Calculated properties

Q: What does r2SCAN+rVV10 give for NpAuKTe3 in Cmcm?
A: The size of the spin moment per neptunium atom with spin-orbit interaction included is 3.18 Bohr magnetons.

Q: What does r2SCAN give for AgTiHf2N in P4/mmm?
A: The size of the spin moment per titanium atom with spin-orbit interaction included is 0.41 Bohr magnetons.

Q: What does r2SCAN give for TaNpSrO6 in P-31c?
A: The size of the spin moment per neptunium atom with spin-orbit interaction included is 1.67 Bohr magnetons and the total spin mag. moment incl. SO coupling is 1.85 μB per formula unit.

Q: What does r2SCAN+rVV10 give for RhTlCsCl6 in P312?
A: The size of the spin moment per thallium atom with spin-orbit interaction included is 0.23 Bohr magnetons.

Task: estimate the r2SCAN result for Pd2Fe2Zr2HfAs4 in Pm.
Answer: size of the spin moment per zirconium atom with spin-orbit interaction included 0.13 Bohr magnetons, size of the spin moment per iron atom with spin-orbit interaction included 2.48 Bohr magnetons and total spin mag. moment incl. SO coupling 4.13 μB per formula unit

Q: What does r2SCAN+U give for UInNa2Br8 in P2/m?
A: The size of the spin moment per uranium atom with spin-orbit interaction included is 2.65 Bohr magnetons and the total spin mag. moment incl. SO coupling is 2.90 μB per formula unit.

Q: What does r2SCAN+rVV10 give for Tl2TcBr2F4 in C2/m?
A: The size of the spin moment per technetium atom with spin-orbit interaction included is 1.68 Bohr magnetons.

Q: What does r2SCAN+rVV10 give for Pt2CoRb2Se4 in C2/m?
A: The size of the spin moment per cobalt atom with spin-orbit interaction included is 1.11 Bohr magnetons.

Q: What does r2SCAN+U+rVV10 give for Fr2MoBr6 in Fm-3m?
A: The size of the spin moment per molybdenum atom with spin-orbit interaction included is 1.62 Bohr magnetons and the total spin mag. moment incl. SO coupling is 2.00 μB per formula unit.

Q: What does r2SCAN give for Li7NpS6 in R3?
A: The size of the spin moment per neptunium atom with spin-orbit interaction included is 2.11 Bohr magnetons and the total spin mag. moment incl. SO coupling is 1.87 μB per formula unit.

Task: estimate the r2SCAN result for Na2AgNpS4 in P2/m.
Answer: size of the spin moment per silver atom with spin-orbit interaction included 0.20 Bohr magnetons, size of the spin moment per neptunium atom with spin-orbit interaction included 2.66 Bohr magnetons and size of the spin moment per sulfur atom with spin-orbit interaction included 0.17 Bohr magnetons

Task: estimate the r2SCAN result for OsCoY in Imma.
Answer: size of the spin moment per cobalt atom with spin-orbit interaction included 1.64 Bohr magnetons

Q: What does r2SCAN+U give for NpIn2CdCl8 in P2/m?
A: The size of the spin moment per neptunium atom with spin-orbit interaction included is 2.75 Bohr magnetons.

Q: What does r2SCAN+U give for Ga3NiAc4O12 in I4/mmm?
A: The size of the spin moment per nickel atom with spin-orbit interaction included is 1.04 Bohr magnetons.

Q: What does r2SCAN+U give for FeSb2O4 in P42/m?
A: The size of the spin moment per iron atom with spin-orbit interaction included is 3.43 Bohr magnetons.

Q: What does r2SCAN+U give for CrBiSbO6 in P42nm?
A: The size of the spin moment per chromium atom with spin-orbit interaction included is 2.38 Bohr magnetons.